First-principles data

reduced-density amorphous InGaZnO4 (ρ = 5.53 g cm⁻³), O atom (bonded to 2 Ga and 1 Zn; 2.88 Å from the defect) at an O vacancy (charge 0; the missing O was bonded to 3 In and 1 Ga; nearest metals In at 2.2 Å, Ga at 2.2 Å, In at 2.4 Å, In at 2.8 Å and In at 3.0 Å) by DFT (r2SCAN) (remark: not checked against measurements; a learned potential made the glass; with the core hole its sign may differ) => initial-state O 1s binding-energy shift (relative to its element's mean in the defect-free film) 0.54 eV, initial-state O 1s binding-energy shift (relative to the same atom without the defect) 0.37 eV